DFT results

[r2SCAN with half a core hole] amorphous In-Ga-Zn oxide (In:Ga:Zn = 2:3:1), O atom (neighbours Zn at 1.92 Å (which has 4 O), Ga at 1.92 Å (4 O), Ga at 1.97 Å (5 O), In at 2.28 Å (6 O)), defect-free, quenched sample 6, 1 eV broadening, energy scale calibrated to ZnO's measured peak (remark: not checked against measurements; a learned potential made the glass): peak cross-section of the O K-edge absorption (1st of 2 peaks) = 1.37 Mb, peak cross-section of the O K-edge absorption (2nd of 2 peaks) = 0.77 Mb